DFT results

| crystal | system | method | remark | result |
|---|---|---|---|---|
| amorphous In-Ga-O with In:Ga = 2:1 | In atom (bonded to 6 O; 2.38 Å from the defect) at an O vacancy holding two H (charge +2; as one H on metal and a hydroxyl; the missing O was bonded to 4 In; nearest metals In at 2.1 Å, In at 2.2 Å, In at 2.3 Å, In at 2.6 Å and In at 3.6 Å) | DFT (r2SCAN) | not checked against measurements; a learned potential made the glass; without the cell's charged background, about 0.2 eV higher per unit of positive charge; with the core hole its sign may differ | In 1s BE shift (initial state only) vs. mean In BE of the defect-free film 0.57 eV; initial-state ΔBE(In 1s) vs. the same atom without the defect 0.43 eV |
| amorphous In-Zn oxide (In:Zn = 2:1) | In atom (with a share of the trapped electrons; neighbours O at 2.15, 2.18 and 2.36 Å; H at 1.99 Å; nearest metal Zn at 2.87 Å; 1.85 Å from the defect) at an O vacancy holding one H (charge -1; as H on metal; the missing O was bonded to 3 In and 1 Zn; nearest metals In at 1.8 Å, In at 2.0 Å, Zn at 2.1 Å, In at 3.2 Å and In at 3.4 Å) | DFT (r2SCAN) | not checked against measurements; a learned potential made the glass; it may ionize in a larger cell; metals trap two of the electrons, and in HSE06 such forms are almost never as stable as charge +1; includes a lasting rearrangement of the glass; without the cell's charged background, about 0.2 eV higher per unit of positive charge; with the core hole its sign may differ | In 1s BE shift (initial state only) vs. mean In BE of the defect-free film 0.58 eV; initial-state ΔBE(In 1s) vs. the same atom without the defect 1.03 eV |
| amorphous InGaZnO_x (In/Ga/Zn molar ratio 1/1/4) | In atom (neighbours O at 2.04, 2.15, 2.16, 2.23 and 2.38 Å; nearest metal Zn at 3.08 Å; 2.85 Å from the defect) at interstitial H (charge +1; as a hydroxyl; nearest metals In at 2.5 Å, Zn at 2.5 Å, Zn at 2.5 Å, Zn at 2.7 Å and In at 2.8 Å) | DFT (r2SCAN) | not checked against measurements; a learned potential made the glass; includes a lasting rearrangement of the glass; without the cell's charged background, about 0.2 eV higher per unit of positive charge; with the core hole its sign may differ | In 1s BE shift (initial state only) vs. mean In BE of the defect-free film 0.11 eV; initial-state ΔBE(In 1s) vs. the same atom without the defect 0.40 eV |
| amorphous In-Zn-O with In:Zn = 5:1 | In atom (neighbours O at 2.06, 2.12, 2.12, 2.26, 2.36 and 2.58 Å; nearest metal Zn at 2.92 Å), melt-quench model no. 1, without defects | DFT (r2SCAN) | not checked against measurements; a learned potential made the glass | In 1s BE shift (initial state only) vs. mean In BE of the defect-free film 0.35 eV |
| amorphous InGaZnO$_{4}$ with a low mass density of 5.24 g cm⁻³ | In atom (bonded to 5 O; 3.13 Å from the defect) at an O vacancy holding one H (charge +1; as H on metal; the missing O was bonded to 2 In and 1 Ga; nearest metals In at 2.0 Å, Ga at 2.0 Å, In at 2.1 Å, Ga at 3.0 Å and In at 3.5 Å) | DFT (r2SCAN) | not checked against measurements; a learned potential made the glass; without the cell's charged background, about 0.2 eV higher per unit of positive charge; with the core hole its sign may differ | In 1s BE shift (initial state only) vs. mean In BE of the defect-free film 0.54 eV; initial-state ΔBE(In 1s) vs. the same atom without the defect 0.17 eV |
| amorphous InGaZnO_x (In/Ga/Zn molar ratio 1/1/2) | In atom (bonded to 5 O; 3.32 Å from the defect) at an O vacancy (charge +2; the missing O was bonded to 1 In and 3 Zn; nearest metals Zn at 2.0 Å, Zn at 2.0 Å, Zn at 2.3 Å, In at 2.4 Å and In at 3.3 Å) | DFT (r2SCAN) | not checked against measurements; a learned potential made the glass; includes a lasting rearrangement of the glass; without the cell's charged background, about 0.2 eV higher per unit of positive charge; with the core hole its sign may differ | In 1s BE shift (initial state only) vs. mean In BE of the defect-free film 0.14 eV; initial-state ΔBE(In 1s) vs. the same atom without the defect 0.37 eV |
| amorphous In-Ga-Zn oxide (In:Ga:Zn = 10:1:1) | In atom (bonded to 4 O; 3.11 Å from the defect) at an O vacancy (charge +2; the missing O was bonded to 3 In; nearest metals In at 2.3 Å, In at 2.3 Å, In at 2.5 Å, In at 3.1 Å and In at 3.2 Å) | DFT (r2SCAN) | not checked against measurements; a learned potential made the glass; without the cell's charged background, about 0.2 eV higher per unit of positive charge; with the core hole its sign may differ | In 1s BE shift (initial state only) vs. mean In BE of the defect-free film 0.51 eV; initial-state ΔBE(In 1s) vs. the same atom without the defect -0.12 eV |
| amorphous InGaZnO_x (In/Ga/Zn molar ratio 4/2/3) | In atom (bonded to 5 O; 3.78 Å from the defect) at an O vacancy (charge +2; the missing O was bonded to 1 Ga and 2 Zn; nearest metals Zn at 2.0 Å, Ga at 2.1 Å, Zn at 2.3 Å, In at 3.5 Å and Ga at 3.6 Å) | DFT (r2SCAN) | not checked against measurements; a learned potential made the glass; without the cell's charged background, about 0.2 eV higher per unit of positive charge; with the core hole its sign may differ | In 1s BE shift (initial state only) vs. mean In BE of the defect-free film 0.31 eV; initial-state ΔBE(In 1s) vs. the same atom without the defect 0.03 eV |
| amorphous InGaZnO_x (In/Ga/Zn molar ratio 5/1/3) | In atom (bonded to 5 O; to 6 O without the defect; 3.23 Å from the defect) at an O vacancy holding two H (charge 0; as two H on metals; the missing O was bonded to 3 In and 1 Ga; nearest metals Ga at 1.9 Å, In at 2.3 Å, In at 2.3 Å, In at 2.4 Å and In at 3.5 Å) | DFT (r2SCAN) | not checked against measurements; a learned potential made the glass; with the core hole its sign may differ | In 1s BE shift (initial state only) vs. mean In BE of the defect-free film 0.01 eV; initial-state ΔBE(In 1s) vs. the same atom without the defect -0.06 eV |
| amorphous InGaZnO_x (In/Ga/Zn molar ratio 3/1/1) | In atom (bonded to 6 O; 3.74 Å from the defect) at an O vacancy holding two H (charge 0; as two H on metals; the missing O was bonded to 2 In and 2 Zn; nearest metals Zn at 1.9 Å, In at 2.2 Å, Zn at 2.5 Å, In at 2.5 Å and Zn at 3.0 Å) | DFT (r2SCAN) | not checked against measurements; a learned potential made the glass; with the core hole its sign may differ | In 1s BE shift (initial state only) vs. mean In BE of the defect-free film -0.26 eV; initial-state ΔBE(In 1s) vs. the same atom without the defect 0.16 eV |
| amorphous InGaZnO_x (In/Ga/Zn molar ratio 4/1/1) | In atom (bonded to 6 O; 3.44 Å from the defect) at interstitial H (charge -1; as a hydroxyl; nearest metals Zn at 2.3 Å, Ga at 2.5 Å, In at 2.5 Å, Zn at 2.7 Å and Ga at 2.8 Å) | DFT (r2SCAN) | not checked against measurements; a learned potential made the glass; it may ionize in a larger cell; metals trap two of the electrons, and in HSE06 such forms are almost never as stable as charge +1; without the cell's charged background, about 0.2 eV higher per unit of positive charge; with the core hole its sign may differ | In 1s BE shift (initial state only) vs. mean In BE of the defect-free film -0.14 eV; initial-state ΔBE(In 1s) vs. the same atom without the defect 0.13 eV |
| amorphous InGaZnO_x (In/Ga/Zn molar ratio 3/2/1) | In atom (bonded to 6 O and 1 H; to 6 O without the defect; 2.27 Å from the defect) at an O vacancy holding one H (charge +1; as H on metal; the missing O was bonded to 2 In and 2 Ga; nearest metals In at 2.0 Å, Ga at 2.3 Å, In at 2.3 Å, Ga at 2.4 Å and In at 2.9 Å) | DFT (r2SCAN) | not checked against measurements; a learned potential made the glass; without the cell's charged background, about 0.2 eV higher per unit of positive charge; with the core hole its sign may differ | In 1s BE shift (initial state only) vs. mean In BE of the defect-free film 0.65 eV; initial-state ΔBE(In 1s) vs. the same atom without the defect 0.49 eV |
| amorphous In-Ga-O with In:Ga = 1:1 | In atom (bonded to 5 O; 2.11 Å from the defect) at an O vacancy (charge +2; the missing O was bonded to 2 In and 1 Ga; nearest metals In at 2.1 Å, In at 2.7 Å, Ga at 3.0 Å, Ga at 3.1 Å and Ga at 3.2 Å) | DFT (r2SCAN) | not checked against measurements; a learned potential made the glass; includes a lasting rearrangement of the glass; without the cell's charged background, about 0.2 eV higher per unit of positive charge; with the core hole its sign may differ | In 1s BE shift (initial state only) vs. mean In BE of the defect-free film 0.20 eV; initial-state ΔBE(In 1s) vs. the same atom without the defect 0.03 eV |
| amorphous In-Ga-Zn oxide (In:Ga:Zn = 2:1:1) | In atom (bonded to 6 O; 3.20 Å from the defect) at interstitial H (charge -1; as a hydroxyl; nearest metals In at 2.5 Å, Zn at 2.6 Å, Ga at 2.6 Å, In at 2.6 Å and In at 3.0 Å) | DFT (r2SCAN) | not checked against measurements; a learned potential made the glass; it may ionize in a larger cell; metals trap two of the electrons, and in HSE06 such forms are almost never as stable as charge +1; includes a lasting rearrangement of the glass; without the cell's charged background, about 0.2 eV higher per unit of positive charge; with the core hole its sign may differ | In 1s BE shift (initial state only) vs. mean In BE of the defect-free film -0.06 eV; initial-state ΔBE(In 1s) vs. the same atom without the defect -0.32 eV |
| amorphous InGaZnO_x (In/Ga/Zn molar ratio 1/2/1) | In atom (bonded to 6 O; 3.93 Å from the defect) at interstitial H (charge -1; as H on metal; nearest metals Ga at 1.6 Å, Ga at 2.4 Å, Ga at 2.7 Å, Ga at 2.8 Å and Zn at 3.4 Å) | DFT (r2SCAN) | not checked against measurements; a learned potential made the glass; usually not the lowest form at this charge; without the cell's charged background, about 0.2 eV higher per unit of positive charge; with the core hole its sign may differ | In 1s BE shift (initial state only) vs. mean In BE of the defect-free film 0.12 eV; initial-state ΔBE(In 1s) vs. the same atom without the defect -0.12 eV |
| amorphous In-Ga-O with In:Ga = 3:1 | In atom (bonded to 6 O; 2.61 Å from the defect) at interstitial H (charge -1; as a hydroxyl; nearest metals In at 2.6 Å, In at 2.6 Å, In at 2.7 Å, Ga at 2.8 Å and Ga at 2.9 Å) | DFT (r2SCAN) | not checked against measurements; a learned potential made the glass; it may ionize in a larger cell; metals trap two of the electrons, and in HSE06 such forms are almost never as stable as charge +1; without the cell's charged background, about 0.2 eV higher per unit of positive charge; with the core hole its sign may differ | In 1s BE shift (initial state only) vs. mean In BE of the defect-free film 0.38 eV; initial-state ΔBE(In 1s) vs. the same atom without the defect 0.30 eV |